{"formula": "TaO2", "sg": "P21/c", "case": "(001) surface, 7.6 Å film", "xc": "r2SCAN meta-GGA", "DOS within ~0.2 eV of EF [states/eV per atom]": 0.338}
{"formula": "Nb₃MoN₄", "sg": "P6̄m2, #187", "case": "neutral vacant N site (next to 6 Nb), 32-atom supercell", "xc": "r2SCAN meta-GGA", "DOS within ~0.4 eV of EF [states/eV per atom]": 0.423}
{"formula": "MgPt₂Ga", "sg": "P6₃/mmc, #194", "xc": "r2SCAN meta-GGA", "DOS within ~0.2 eV of EF [states/eV per atom]": 0.321}
{"formula": "Y₃BiTe₂", "sg": "C2/m, #12", "case": "Sc-for-Y substitution (site 2 of 2), 1/15 substitution", "xc": "BEEF-vdW", "DOS within ~0.4 eV of EF [states/eV per atom]": 0.484}